Q: What does r2SCAN with a full core hole give for an O atom (neighbours Ga at 1.80 Å (which has 4 O), In at 2.17 Å (5 O), In at 2.29 Å (5 O)) in low-density a-InGaZnO4 (ρ = 4.75 g/cm³) (pristine structure from quench run 6, 1 eV line broadening, absolute energy scale set by the measured peak of ZnO) (remark: such values missed their lab check; a learned potential made the glass)?
A: The O K-edge absorption onset at a cross section of 0.25 Mb is 531.15 eV, the O K-edge absorption centroid position in the 528–548 eV window is 538.39 eV, the photon energy of the 1st of 3 absorption maxima at the oxygen K edge is 532.7 eV, the O K-edge photoabsorption peak location (no. 2 of 3) is 538.7 eV and the O K-edge XANES peak position (peak 3 of 3) is 543.8 eV.

Task: estimate the LAK with a full core hole on r2SCAN geometries result for an O atom (neighbours Ga at 1.86 Å (which has 4 O), Ga at 1.95 Å (5 O), In at 2.13 Å (6 O)) in amorphous In-Ga oxide (In:Ga = 1:2) (defect-free, quenched sample 3, 1 eV broadening, energy scale calibrated to ZnO's measured peak) (remark: such values missed their lab check; a learned potential made the glass).
Answer: O K-edge absorption onset at a cross section of 0.25 Mb 532.03 eV, O K-edge absorption centroid position in the 528–548 eV window 539.10 eV, photon energy of the 1st of 5 absorption maxima at the oxygen K edge 533.6 eV, O K-edge photoabsorption peak location (no. 2 of 5) 536.8 eV, O K-edge XANES peak position (peak 3 of 5) 541.1 eV and O K-edge NEXAFS peak position (4th of 5) 544.5 eV

Q: What does r2SCAN with a full core hole give for the O atom (of those within 4 Å) whose 1s level changes most at an O vacancy (charge 0) in amorphous In-Ga-Zn-O (In:Ga:Zn = 1:3:6) (remark: such values missed their lab check; a learned potential made the glass; some sites may ionize in a larger cell; some sites include a lasting rearrangement of the glass)?
A: The site-averaged O K-edge XANES onset energy (33 sites, 0.25 Mb cross-section criterion, 1 eV broadening, energy scale aligned with the measured ZnO peak) is 531.91 eV, the lowest site-resolved O K-edge NEXAFS onset (33 sites, threshold of 0.25 Mb, spectra broadened by 1 eV and calibrated to the experimental peak of ZnO) is 530.66 eV, the maximum O K-edge absorption onset over 33 sites (cross-section threshold 0.25 Mb, 1 eV broadening, calibrated to the measured ZnO peak) is 532.98 eV, the 1σ(E_onset) for O K-edge absorption over 33 sites is 0.53 eV and the mean O K-edge absorption threshold energy over the 3 sites coordinated to 1 Ga and 2 Zn (defined at 0.25 Mb, 1 eV broadening, energy axis calibrated on the measured ZnO peak) is 532.09 eV.

Q: What does LAK with a full core hole on r2SCAN geometries give for an O atom (neighbours Ga at 1.88 Å (which has 6 O), In at 2.19 Å (6 O), In at 2.20 Å (6 O)) in amorphous In-Ga-Zn-O (In:Ga:Zn = 3:2:1) (pristine structure from quench run 5, 1 eV line broadening, absolute energy scale set by the measured peak of ZnO) (remark: such values missed their lab check; a learned potential made the glass)?
A: The O K-edge absorption onset at a cross section of 0.25 Mb is 531.69 eV, the O K-edge absorption centroid position in the 528–548 eV window is 538.35 eV, the photon energy of the 1st of 2 absorption maxima at the oxygen K edge is 533.7 eV and the O K-edge photoabsorption peak location (no. 2 of 2) is 536.5 eV.

Task: estimate the r2SCAN with a full core hole result for an O atom (of a hydroxyl; neighbours Zn at 2.07 Å (which has 4 O), In at 2.22 Å (6 O), In at 2.35 Å (6 O); H at 0.974 Å; 0.97 Å from the defect) at interstitial H (charge +1; as a hydroxyl; nearest metals Zn at 2.4 Å, In at 2.5 Å, Zn at 2.5 Å, In at 2.6 Å and Zn at 3.0 Å) in amorphous In-Zn-O with In:Zn = 1:3 (convolved with a 1 eV broadening function, energies calibrated on the observed peak of ZnO) (remark: such values missed their lab check; a learned potential made the glass).
Answer: O K-edge absorption onset at a cross section of 0.25 Mb 533.49 eV, O K-edge absorption centroid position in the 528–548 eV window 539.02 eV, photon energy of the 1st of 3 absorption maxima at the oxygen K edge 535.5 eV, O K-edge photoabsorption peak location (no. 2 of 3) 538.7 eV and O K-edge XANES peak position (peak 3 of 3) 544.1 eV

Q: What does r2SCAN with half a core hole give for an O atom (of a hydroxyl; neighbours Zn at 2.06 Å (which has 4 O), In at 2.23 Å (6 O), In at 2.28 Å (5 O); H at 0.982 Å; 0.98 Å from the defect) at interstitial H (charge +1; as a hydroxyl; nearest metals In at 2.4 Å, Zn at 2.5 Å, In at 2.6 Å, Zn at 2.9 Å and In at 3.2 Å) in amorphous In-Zn-O with In:Zn = 5:1 (convolved with a 1 eV broadening function, energies calibrated on the observed peak of ZnO) (remark: such values missed their lab check; a learned potential made the glass)?
A: The O K-edge absorption onset at a cross section of 0.25 Mb is 533.35 eV, the O K-edge absorption centroid position in the 528–548 eV window is 539.95 eV, the photon energy of the 1st of 2 absorption maxima at the oxygen K edge is 537.6 eV and the O K-edge photoabsorption peak location (no. 2 of 2) is 545.2 eV.

Q: What does LAK with a full core hole on r2SCAN geometries give for an O atom (neighbours Zn at 2.18 Å (which has 4 O), In at 2.21 Å (6 O), In at 2.23 Å (5 O), In at 2.28 Å (6 O)) in amorphous In-Zn-O with In:Zn = 2:1 (pristine structure from quench run 5, 1 eV line broadening, absolute energy scale set by the measured peak of ZnO) (remark: such values missed their lab check; a learned potential made the glass)?
A: The O K-edge absorption onset at a cross section of 0.25 Mb is 531.12 eV, the O K-edge absorption centroid position in the 528–548 eV window is 538.19 eV, the photon energy of the 1st of 3 absorption maxima at the oxygen K edge is 532.9 eV, the O K-edge photoabsorption peak location (no. 2 of 3) is 538.2 eV and the O K-edge XANES peak position (peak 3 of 3) is 543.6 eV.

Task: estimate the LAK with a full core hole on r2SCAN geometries result for a hydroxyl's O at interstitial H (charge +1) in amorphous In-Ga-Zn-O (In:Ga:Zn = 2:1:1) (remark: such values missed their lab check; a learned potential made the glass; some sites aren't minima in HSE06; some sites include a lasting rearrangement of the glass).
Answer: site-averaged O K-edge XANES onset energy (4 sites with 1 In, 1 Ga, and 1 Zn nearest neighbors, 0.25 Mb cross-section criterion, 1 eV broadening, energy scale aligned with the measured ZnO peak) 533.77 eV, mean O K-edge absorption threshold energy over the 3 sites coordinated to 1 In and 2 Zn (defined at 0.25 Mb, 1 eV broadening, energy axis calibrated on the measured ZnO peak) 533.72 eV, O K-edge NEXAFS centroid position (528 to 548 eV, broadened by 1 eV, energy axis calibrated on the experimental ZnO peak, mean of 33 absorbing sites) 539.35 eV, O K-edge XANES centroid energy (min. of 33 sites, range 528–548 eV, broadening 1 eV, calibrated to the expt. ZnO peak) 538.74 eV, centroid energy Ec of the O K-edge X-ray absorption spectrum (integration window 528–548 eV, 1 eV broadening, measured ZnO peak as energy calibrant, largest value for 33 sites) 540.15 eV and 1-sigma spread of the intensity-weighted mean energy of the O K-edge absorption over 33 sites 0.33 eV

Q: What does r2SCAN with half a core hole give for the O atom (of those within 4 Å) whose 1s level changes most at an O vacancy (charge 0) in amorphous In-Ga-Zn-O (In:Ga:Zn = 4:2:3) (remark: such values missed their lab check; a learned potential made the glass; some sites may ionize in a larger cell; some sites include a lasting rearrangement of the glass)?
A: The site-averaged O K-edge XANES onset energy (23 sites, 0.25 Mb cross-section criterion, 1 eV broadening, energy scale aligned with the measured ZnO peak) is 531.24 eV, the lowest site-resolved O K-edge NEXAFS onset (23 sites, threshold of 0.25 Mb, spectra broadened by 1 eV and calibrated to the experimental peak of ZnO) is 530.46 eV, the maximum O K-edge absorption onset over 23 sites (cross-section threshold 0.25 Mb, 1 eV broadening, calibrated to the measured ZnO peak) is 532.10 eV, the 1σ(E_onset) for O K-edge absorption over 23 sites is 0.45 eV, the site-averaged O K-edge XANES onset energy (3 sites with 2 In, 1 Ga, and 1 Zn nearest neighbors, 0.25 Mb cross-section criterion, 1 eV broadening, energy scale aligned with the measured ZnO peak) is 531.63 eV and the mean O K-edge absorption threshold energy over the 4 sites coordinated to 3 In and 1 Zn (defined at 0.25 Mb, 1 eV broadening, energy axis calibrated on the measured ZnO peak) is 531.06 eV.

Task: estimate the LAK with a full core hole on r2SCAN geometries result for an O atom (neighbours Ga at 1.84 Å (which has 4 O), Ga at 1.86 Å (4 O), Zn at 1.91 Å (4 O)) in amorphous Ga-Zn-O with Ga:Zn = 2:1 (pristine structure from quench run 1, 1 eV line broadening, absolute energy scale set by the measured peak of ZnO) (remark: such values missed their lab check; a learned potential made the glass).
Answer: O K-edge absorption onset at a cross section of 0.25 Mb 532.91 eV, O K-edge absorption centroid position in the 528–548 eV window 538.54 eV and X-ray energy at which the O K-edge absorption has its only peak 536.1 eV

Q: What does LAK with a full core hole on r2SCAN geometries give for a hydroxyl's O at interstitial H (charge +1) in amorphous In-Ga-Zn oxide (In:Ga:Zn = 1:3:2) (remark: such values missed their lab check; a learned potential made the glass; some sites include a lasting rearrangement of the glass)?
A: The mean O K-edge absorption threshold energy over the 3 sites coordinated to 1 Ga and 2 Zn (defined at 0.25 Mb, 1 eV broadening, energy axis calibrated on the measured ZnO peak) is 534.12 eV, the mean O K-edge absorption threshold energy over the 6 sites coordinated to 1 In and 1 Ga (defined at 0.25 Mb, 1 eV broadening, energy axis calibrated on the measured ZnO peak) is 533.54 eV, the site-averaged O K-edge XANES onset energy (4 sites with 1 In, 1 Ga, and 1 Zn nearest neighbors, 0.25 Mb cross-section criterion, 1 eV broadening, energy scale aligned with the measured ZnO peak) is 533.62 eV, the mean O K-edge absorption threshold energy over the 3 sites coordinated to 1 In and 1 Zn (defined at 0.25 Mb, 1 eV broadening, energy axis calibrated on the measured ZnO peak) is 533.56 eV, the mean O K-edge absorption threshold energy over the 5 sites coordinated to 1 In and 2 Zn (defined at 0.25 Mb, 1 eV broadening, energy axis calibrated on the measured ZnO peak) is 533.40 eV and the O K-edge NEXAFS centroid position (528 to 548 eV, broadened by 1 eV, energy axis calibrated on the experimental ZnO peak, mean of 35 absorbing sites) is 539.41 eV.

Task: estimate the LAK with a full core hole on r2SCAN geometries result for an O atom (neighbours Ga at 1.80 Å (which has 4 O), Ga at 1.92 Å (6 O), Ga at 1.93 Å (5 O)) in amorphous In-Ga-Zn-O (In:Ga:Zn = 1:4:1) (pristine structure from quench run 2, 1 eV line broadening, absolute energy scale set by the measured peak of ZnO) (remark: such values missed their lab check; a learned potential made the glass).
Answer: O K-edge absorption onset at a cross section of 0.25 Mb 532.77 eV, O K-edge absorption centroid position in the 528–548 eV window 539.42 eV, photon energy of the 1st of 2 absorption maxima at the oxygen K edge 535.0 eV and O K-edge photoabsorption peak location (no. 2 of 2) 538.6 eV

Q: What does r2SCAN with half a core hole give for the mean spectrum of 8 random O atoms in amorphous In-Ga-O with In:Ga = 2:1 (pristine structure from quench run 8, 1 eV line broadening, absolute energy scale set by the measured peak of ZnO) (remark: such values missed their lab check; a learned potential made the glass)?
A: The O K-edge absorption onset at a cross section of 0.25 Mb is 531.99 eV, the O K-edge absorption centroid position in the 528–548 eV window is 538.68 eV, the photon energy of the 1st of 2 absorption maxima at the oxygen K edge is 536.2 eV and the O K-edge photoabsorption peak location (no. 2 of 2) is 538.6 eV.

Q: What does LAK with a full core hole on r2SCAN geometries give for an O atom (neighbours Zn at 1.96 Å (which has 4 O), In at 2.13 Å (5 O), In at 2.20 Å (6 O), Zn at 2.23 Å (5 O)) in amorphous In-Zn-O with In:Zn = 1:5 (pristine structure from quench run 5, 1 eV line broadening, absolute energy scale set by the measured peak of ZnO) (remark: such values missed their lab check; a learned potential made the glass)?
A: The O K-edge absorption onset at a cross section of 0.25 Mb is 531.24 eV, the O K-edge absorption centroid position in the 528–548 eV window is 538.27 eV, the photon energy of the 1st of 3 absorption maxima at the oxygen K edge is 532.4 eV, the O K-edge photoabsorption peak location (no. 2 of 3) is 540.5 eV and the O K-edge XANES peak position (peak 3 of 3) is 547.4 eV.

Task: estimate the r2SCAN with half a core hole result for an O atom (neighbours Ga at 1.84 Å (which has 4 O), Zn at 1.93 Å (4 O), Zn at 1.96 Å (4 O)) in amorphous In-Ga-Zn-O (In:Ga:Zn = 1:2:1) (pristine structure from quench run 8, 1 eV line broadening, absolute energy scale set by the measured peak of ZnO) (remark: such values missed their lab check; a learned potential made the glass).
Answer: O K-edge absorption onset at a cross section of 0.25 Mb 532.11 eV, O K-edge absorption centroid position in the 528–548 eV window 538.93 eV, photon energy of the 1st of 3 absorption maxima at the oxygen K edge 535.5 eV, O K-edge photoabsorption peak location (no. 2 of 3) 537.7 eV and O K-edge XANES peak position (peak 3 of 3) 541.6 eV

Q: What does r2SCAN with a full core hole give for a random O atom in amorphous In-Zn-O with In:Zn = 1:2 (non-defective) (remark: such values missed their lab check; a learned potential made the glass)?
A: The mean O K-edge absorption threshold energy over the 6 sites coordinated to 3 In and 1 Zn (defined at 0.25 Mb, 1 eV broadening, energy axis calibrated on the measured ZnO peak) is 531.66 eV, the mean O K-edge absorption threshold energy over the 19 sites coordinated to 1 In and 3 Zn (defined at 0.25 Mb, 1 eV broadening, energy axis calibrated on the measured ZnO peak) is 531.91 eV, the ⟨E_onset⟩ of the O K edge (mean of 3 sites coordinated to 4 Zn, σ_abs = 0.25 Mb, broadening 1 eV, aligned to exp. ZnO peak) is 532.23 eV, the O K-edge NEXAFS centroid position (528 to 548 eV, broadened by 1 eV, energy axis calibrated on the experimental ZnO peak, mean of 56 absorbing sites) is 538.40 eV, the O K-edge XANES centroid energy (min. of 56 sites, range 528–548 eV, broadening 1 eV, calibrated to the expt. ZnO peak) is 537.83 eV and the centroid energy Ec of the O K-edge X-ray absorption spectrum (integration window 528–548 eV, 1 eV broadening, measured ZnO peak as energy calibrant, largest value for 56 sites) is 538.89 eV.